Computed values

BaCu2O2(001) [I4_1/amd] on top of Si(100) [Fd-3m], fit 2 by r2SCAN+rVV10 -> work of separation 2.13 J m⁻², shortest film–substrate distance 1.65 Å, interface dipole Δ -2.68 eV
Bi2Te2Se(0001) [R-3m] on top of AgScSe2(10-10) [P-3m1] by r2SCAN+rVV10 -> work of separation 0.302 J m⁻², shortest film–substrate distance 2.98 Å, interface dipole Δ -0.653 eV
R-3m CdCN2(01-12) on P42/mnm TiO2(110) by r2SCAN+rVV10 -> work of separation 0.626 J m⁻², shortest film–substrate distance 2.01 Å, interface dipole Δ -1.00 eV
W2C(010) [Pbcn] on top of ScB12(111) [Fm-3m] by r2SCAN+rVV10 -> work of separation 5.38 J m⁻², shortest film–substrate distance 1.68 Å, contact potential difference V_CPD -0.807 eV